Simulation summary

PbCd6HgSe8 (Pm) by PBEsol (remark: doubtful: the gap is so narrow that the bands may be inverted) → electron effective mass m* 0.14 m₀
cubic TiSrO3 (No. 221), -4.5% (111) biaxial strain by AM05 → hole conductivity effective mass (directional harmonic mean) 1.103 m₀
NbTiO4 (No. 65), under +4.5% shear between [001] and [010] by PBEsol → computed bandgap energy 0.00 eV
LaSb2 (No. 63), -1% (001) biaxial strain by PBEsol → average DOS within approximately ±0.2 eV of the Fermi level 0.537 states/eV per atom, strain energy per atom 1.834 meV atom⁻¹, average in-plane stress (tensile positive) -0.880 GPa
ZnGeSn2N4 (No. 82) by PBEsol → computed bandgap energy 0.00 eV
MoV2TaO6 (No. 146), under uniaxial strain of -1% in the [0001] direction by CHGNet 0.3.0 (machine-learned potential) (remark: doubtful: it relaxed to a cell whose proportions differ from the given one's by over 8%) → volume per atom 12.0 A^3/atom
GeBi3SbSe7 (No. 156) by PBEsol → computed bandgap energy 0.15 eV
Sn2LaNaO6 (No. 121) by WC (remark: doubtful) → hole conductivity effective mass (directional harmonic mean) 1.398 m₀